crystal, symmetry, system, method, remark, result
OH-terminated amorphous Al2O3 (7.2 OH nm⁻²), -, "C atom (bonded to H, O and 2 C; one of 4 alike) of intact adsorbed Hf(OiPr)4, surface coverage 0.45 nm⁻²", r2SCAN ΔSCF on r2SCAN+rVV10 geometries, "not checked against measurements; one small patch, and a learned potential made the glass; the surface is metastable, as it has a lower form", "core-level C 1s binding-energy shift (relative to C bonded to H, O and 2 C in gaseous Hf(OiPr)4) -0.81 eV; initial-state part of the C 1s shift (relative to C bonded to H, O and 2 C in gaseous Hf(OiPr)4) 0.01 eV; final-state (screening) part of the C 1s shift (relative to C bonded to H, O and 2 C in gaseous Hf(OiPr)4) -0.82 eV"
a-InGaZnO (In:Ga:Zn = 3:1:1), -, "O atom (bonded to 1 In and 2 Zn; 3.55 Å from the defect) at interstitial H (charge -1; as a hydroxyl; nearest metals Zn at 2.4 Å, Zn at 2.7 Å, In at 2.7 Å, In at 2.9 Å and In at 2.9 Å)", r²SCAN, "such values missed their lab check; a learned potential made the glass; metals trap two of the electrons, and in HSE06 such forms are almost never as stable as charge +1; includes a lasting rearrangement of the glass", quadrupole coupling C_Q of ¹⁷O 4.48 MHz; field-gradient asymmetry η 0.76
IrSi, Pnma, "Os_i migration, b is the shortest and c the longest lattice vector", r²SCAN, -, Bader charge of Os (at the transition state) -0.77 e; magnetic moment of Os (at the transition state) 0 μB; relaxation volume (at the transition state) 18.1 Å³; shortest Os-Si distance (at the transition state) 2.29 Å; shortest Os-Ir distance (at the transition state) 2.54 Å
interstitial Co in amorphous LaAlO3, -, "charge -1, Fermi level at the gap centre, ⟨lowest-energy site⟩ averaged over the simulation cells", r2SCAN+rVV10 on r2SCAN geometries, not checked against measurements; a learned potential made the glass, solution energy (against bulk Co) 3.98 eV; solution energy (against a free Co atom) -0.91 eV
diamond (C), -, "N on a lattice site paired with a lattice vacancy (N_C–v_C), total magnetic moment 2 μB for q = -1 and 1 μB for q = -2", HSE06, "from an extrapolated curve; such barriers missed their lab check, and real ones can be far lower", classical capture barrier from the configuration-coordinate curves (electron capture at charge -1) 0.18 eV
gaseous CuF(hfac), -, name: fluoro(hexafluoroacetylacetonato)copper, ωB97X-D3(BJ), -, zero-point energy 1.913 eV
the reaction MoO2(acac)2(g) + 4/3 BH3(g) → Mo(s) + 4/3 BH2OC(CH3)(CHC(CH3)(O))(g) + 10/3 CO(g) + 3 H2(g), -, acac: acetylacetonate, rev-vdW-DF2, "this method missed its lab check, putting depositions too far uphill", electronic reaction energy 3.64 eV; reaction free energy with each gas at 1 bar (200 °C) -0.56 eV; reaction free energy with each gas at 1 bar (300 °C) -1.30 eV; reaction free energy with each gas at 1 bar (400 °C) -2.04 eV
intermediate 1 in the scission of the Zr-O bond of ZrO2 (cluster model Zr(OH)3-OZr(OH)3) by the HF2⁻ anion in an aqueous medium, -, "2 further explicit waters, etchant at 1 mol/L, a path on which the metal first binds the new group; at this point: with the bond whole and a new group other than water on the metal", B3LYP-D4/C-PCM, -, Zr-O distance (bond to the leaving group) 1.983 Å; Zr-F distance (new bond) 2.034 Å; angle between the new bond and the bond to the leaving group 99 degrees